{"formula": "ScInGaN3", "sg": "P3m1, No. 156", "case": "point defect V_Ga⁰ (site 1 of 2), 36-atom host supercell", "xc": "HSE", "calculated widest DOS gap near the Fermi level EF [eV]": 0.508, "calculated energy separation between the highest filled and lowest empty states [eV]": 0.508, "net spin magnetization integrated over the cell [Bohr magnetons]": 3, "largest single-site spin moment (m_max) [Bohr magnetons]": 0.663}
{"formula": "RbPt2Se2S", "sg": "C2/m, No. 12", "xc": "GGA-PBEsol", "cell volume per atom [Å³ per atom]": 25.5}
{"formula": "MgZn4S4Se", "sg": "Imm2, No. 44", "xc": "HSEsol", "calculated VBM–CBM gap [eV]": 2.95}
{"formula": "ZnCo2O4", "sg": "Fd-3m", "case": "neutral Zn vacancy, 28-atom cell", "xc": "GGA-PBEsol", "net spin magnetization integrated over the cell [Bohr magnetons]": 2.003, "largest single-site spin moment (m_max) [Bohr magnetons]": 0.250}
{"formula": "Li3Tl", "sg": "Fm-3m", "case": "Sn substituting for Tl, 1 in 8", "xc": "AM05", "remark": "doubtful: it includes the strain energy of another functional's geometry", "ΔE_sub [eV]": -0.66}
{"formula": "Au5Ag4Al", "sg": "P4/mmm", "case": "(110) surface, 8.3 Å film", "xc": "GGA-PBEsol", "calculated VBM–CBM gap [eV]": 0.00}
{"formula": "MgRuNi2C", "sg": "P4/mmm, No. 123", "case": "point defect Fe_Ru, 1 in every 6 substituted", "xc": "r²SCAN", "ΔE_sub [eV]": 0.62}
{"formula": "monoclinic KH3O2", "sg": "P21/c", "case": "Rb dopant on a K site, 1-in-8 replacement", "xc": "GW (G0W0 from PBEsol)", "calculated widest DOS gap near the Fermi level EF [eV]": 7.115, "calculated energy separation between the highest filled and lowest empty states [eV]": 7.115}